Ti3RuZnCd [No. 139] by DFT (PBEsol) → D(E) averaged from about 0.4 eV below to about 0.4 eV above E_F 0.797 states/eV per atom, G_Hill 57.36 GPa, Hill Young's modulus E_H 151.5 GPa, maximum zone-centre phonon frequency ω_max of the modelled cell 297.2 cm-1, Ti3RuZn2–Ti3RuCd2 mixing energy (P4/mmm endmembers as reference) 31.66 meV/atom, Poisson's ratio (Hill) 0.321
MnGaSn [I4mm] by HISS → D(E) averaged from about 0.4 eV below to about 0.4 eV above E_F 0.357 states/eV per atom, maximum local spin moment 4.577 μB
Ti6W3Ni2Pd [No. 71] by optPBE-vdW → D(E) averaged from about 0.4 eV below to about 0.4 eV above E_F 0.683 states/eV per atom
Ti3VO6 [No. 146] by DFT (r2SCAN) → D(E) averaged from about 0.4 eV below to about 0.4 eV above E_F 0.379 states/eV per atom, spin polarization near the Fermi level -56.02 %, maximum zone-centre phonon frequency ω_max of the modelled cell 552.4 cm-1, maximum local spin moment 1.925 μB, V2O3–Ti2O3 mixing energy (R-3c endmembers as reference) -42.44 meV/atom
Co4Ni4AsP3 [No. 107], P = 2.5 GPa by DFT (PBEsol) → D(E) averaged from about 0.4 eV below to about 0.4 eV above E_F 0.388 states/eV per atom
MoWPt10 [C2/m] by vdW-DF2 → D(E) averaged from about 0.4 eV below to about 0.4 eV above E_F 1.138 states/eV per atom
magnetite (Fe3O4) [No. 227], P = 15 GPa by hybrid DFT (HSE06) → D(E) averaged from about 0.4 eV below to about 0.4 eV above E_F 0.201 states/eV per atom, spin polarization near the Fermi level -100 %
MgCd5Ir4Ag2 [No. 139] by hybrid DFT (HSE06) → D(E) averaged from about 0.4 eV below to about 0.4 eV above E_F 0.308 states/eV per atom, Mg3Ir2Ag–Cd3Ir2Ag mixing energy (P4/mmm endmembers as reference) -10.46 meV/atom
CoAl2 [No. 225] by DFT (r2SCAN) → D(E) averaged from about 0.4 eV below to about 0.4 eV above E_F 0.578 states/eV per atom, G_Hill 53.54 GPa, Hill Young's modulus E_H 140.8 GPa, C11 206.9 GPa, C12 87.30 GPa, C44 49.72 GPa
Cs2PbClI5 [No. 107] by r2SCAN+rVV10 → D(E) averaged from about 0.4 eV below to about 0.4 eV above E_F 0.564 states/eV per atom
CuRhAl2 [No. 123] by hybrid DFT (HSE06) → D(E) averaged from about 0.4 eV below to about 0.4 eV above E_F 0.291 states/eV per atom, maximum zone-centre phonon frequency ω_max of the modelled cell 329.0 cm-1
ZrTiTa2Mo6 [No. 38] by DFT (PBEsol) → D(E) averaged from about 0.4 eV below to about 0.4 eV above E_F 0.843 states/eV per atom, G_Hill 76.35 GPa, Hill Young's modulus E_H 204.9 GPa, maximum zone-centre phonon frequency ω_max of the modelled cell 281.1 cm-1, TiTaMo3–ZrTaMo3 mixing energy (Fmm2 endmembers as reference) 3.917 meV/atom, Poisson's ratio (Hill) 0.342
Mn2RuC6P6 [P-31m] by WC (remark: not the ground state) → D(E) averaged from about 0.4 eV below to about 0.4 eV above E_F 0.159 states/eV per atom, spin polarization near the Fermi level 46.29 %, maximum local spin moment 3.989 μB
Pd3NaAg2O6 [P2/m] by DFT-LDA → D(E) averaged from about 0.4 eV below to about 0.4 eV above E_F 0.420 states/eV per atom
Hf3TiPd2 [No. 99] by DFT (r2SCAN) → D(E) averaged from about 0.4 eV below to about 0.4 eV above E_F 0.659 states/eV per atom
La3Zn2 [I4/mmm] by hybrid DFT (HSE06) → D(E) averaged from about 0.4 eV below to about 0.4 eV above E_F 0.790 states/eV per atom
ZrAlB4 [No. 47], SL with (m, n) = (1, 1) by hybrid DFT (HSE06) → D(E) averaged from about 0.4 eV below to about 0.4 eV above E_F 0.123 states/eV per atom, G_Hill 153.8 GPa, Hill Young's modulus E_H 377.3 GPa, Poisson's ratio (Hill) 0.227, longitudinal acoustic velocity (polycrystalline average) 9.526 km/s, transverse elastic wave velocity in the polycrystal 5.662 km/s
TaNi3 [No. 69] by DFT (r2SCAN) → D(E) averaged from about 0.4 eV below to about 0.4 eV above E_F 0.416 states/eV per atom, G_Hill 103.7 GPa, Hill Young's modulus E_H 272.1 GPa, Poisson's ratio (Hill) 0.312, longitudinal acoustic velocity (polycrystalline average) 5.553 km/s, transverse elastic wave velocity in the polycrystal 2.901 km/s
TaNbTiSnS8 [No. 2] by rev-vdW-DF2 → D(E) averaged from about 0.4 eV below to about 0.4 eV above E_F 0.411 states/eV per atom
Ti2Pt2S3Se5 [No. 6], +0.75% uniaxial strain parallel to [001] by optB86b-vdW → D(E) averaged from about 0.4 eV below to about 0.4 eV above E_F 0.310 states/eV per atom
Mo2IrAl9 [No. 149] by hybrid DFT (HSE06) → D(E) averaged from about 0.4 eV below to about 0.4 eV above E_F 0.238 states/eV per atom
Ca3SeSi2C [Cmmm] by HISS → D(E) averaged from about 0.4 eV below to about 0.4 eV above E_F 0.126 states/eV per atom, maximum zone-centre phonon frequency ω_max of the modelled cell 1081 cm-1
V6CN5 [No. 38] by DFT (PBEsol) → D(E) averaged from about 0.4 eV below to about 0.4 eV above E_F 0.201 states/eV per atom, G_Hill 177.8 GPa, Hill Young's modulus E_H 446.7 GPa, Poisson's ratio (Hill) 0.256, longitudinal acoustic velocity (polycrystalline average) 9.592 km/s, transverse elastic wave velocity in the polycrystal 5.495 km/s
ZrVCo [Imma] by MS1 → D(E) averaged from about 0.4 eV below to about 0.4 eV above E_F 0.980 states/eV per atom
SrMgAuSiGe [No. 20] by r2SCAN+SOC → D(E) averaged from about 0.4 eV below to about 0.4 eV above E_F 0.229 states/eV per atom, SrMgAuSi2–SrMgAuGe2 mixing energy (I-4m2 endmembers as reference) -2.582 meV/atom
V4Pd [Fmmm] by rev-vdW-DF2 → D(E) averaged from about 0.4 eV below to about 0.4 eV above E_F 1.353 states/eV per atom
TaRh [No. 11] by DFT (r2SCAN) → D(E) averaged from about 0.4 eV below to about 0.4 eV above E_F 0.666 states/eV per atom
ScHf5 [No. 189] by OFR2 → D(E) averaged from about 0.4 eV below to about 0.4 eV above E_F 0.816 states/eV per atom
Ca2RuZn3 [No. 166] by DFT (r2SCAN) → D(E) averaged from about 0.4 eV below to about 0.4 eV above E_F 0.469 states/eV per atom
C54 TiSi2 [Fddd] by SCAN+rVV10 → D(E) averaged from about 0.4 eV below to about 0.4 eV above E_F 0.342 states/eV per atom
B5N2SbPAs [No. 8] by DFT (r2SCAN) → D(E) averaged from about 0.4 eV below to about 0.4 eV above E_F 0.050 states/eV per atom, maximum zone-centre phonon frequency ω_max of the modelled cell 958.7 cm-1
Ca2Pd4SiGeAs2 [No. 38] by OFR2 → D(E) averaged from about 0.4 eV below to about 0.4 eV above E_F 0.462 states/eV per atom, CaPd2SiAs–CaPd2GeAs mixing energy (I4mm endmembers as reference) -0.483 meV/atom